DFT results

InGaZnO4 (amorphous), In atom (with a share of the trapped electrons; neighbours O at 2.09, 2.21, 2.28 and 2.36 Å; nearest metal Zn at 2.52 Å; 2.92 Å from the defect) at interstitial H (charge -1; as a hydroxyl; nearest metals Zn at 2.6 Å, Ga at 2.7 Å, In at 2.7 Å, Zn at 2.8 Å and Ga at 2.8 Å)
functional: LAK on r²SCAN geometries
remark: such values missed their lab check, which had only other elements; a learned potential made the glass; metals trap two of the electrons, and in HSE06 such forms are almost never as stable as charge +1
indium-115 quadrupolar coupling C_Q: -362 MHz
EFG asymmetry parameter η: 0.35